monoclinic HfO2 in P21/c, interstitial B, net spin 0 μB at charge +3 and 1 μB at charge +2, in a metastable form at charge +2; r2SCAN meta-GGA (remark: one charge is never the lowest (negative U); the host also self-traps holes; such values missed their lab check); photoluminescence linewidth at 0 K for recombination of a valence-band hole with the defect in charge state +2: 0.52 eV